Computed values

LDA predicts that MgCuP (P6₃mc) has an atomic volume of 14 Å3/atom. r2SCAN+D3(BJ) predicts that AlGaSnI₆ (R3) (+1% uniaxial strain along [1-100]) has an atomic volume of 41 Å3/atom. r2SCAN gives β1-Cu₃Al (Fm3̄m) an atomic volume of 12 Å3/atom. SevenNet-l3i5 (machine-learned potential) gives HfPdCuIn (F4̄3m) (+4.5% biaxial strain in the (110) plane) an atomic volume of 18 Å3/atom.